Computed values

Within r2SCAN, an excess hydrogen atom in a-W₆₄B₂₀N₁₆ (top of the lowest-barrier long-range migration path in one cell, tungsten neighbors at 1.79, 1.81 and 1.83 Å) (remark: a learned potential made the glass) is found to have an imaginary local-mode frequency of H with the host fixed, lowest of three of 803 cm^-1, a H local vibrational mode (LVM) frequency (middle of three, fixed host) of 1619 cm^-1 and a vibrational frequency ν_max of H (highest of 3 modes, fixed host) of 1874 cm^-1.